Calculated properties

cubic barium titanate in Pm-3m, cubic, -1% biaxial strain in the (111) plane
functional: GW (G0W0@PBEsol)
calculated band gap: 3.13 eV
observed: unstrained BaTiO3 (Pm-3m): band gap = 3.41 eV (thermal gap from high-temperature equilibrium conductivity (above 600 C), conductivity minimum vs PO2)

Ge7Si in Pmm2
functional: PET-MAD-S 1.6 (machine-learned potential)
volume: 22.5 Å³ per atom